DFT results

Q: What does r2SCAN meta-GGA give for InAs (F-43m) (constant hydrostatic P = 8 GPa, tension ∥ [111], other σ_ij relaxed, σ and ε referenced to the state under P alone)?
A: The transverse strain (along [1-10], at 1% tensile strain) is -0.3 %, the transverse strain (along [1-10], at 2.5% tensile strain) is -0.8 %, the transverse strain (along [1-10], at 5% tensile strain) is -1.5 %, the transverse strain (along [1-10], at 7.5% tensile strain) is -2.2 %, the transverse strain (along [1-10], at 10% tensile strain) is -2.8 % and the transverse strain (along [1-10], at 12.5% tensile strain) is -3.3 %.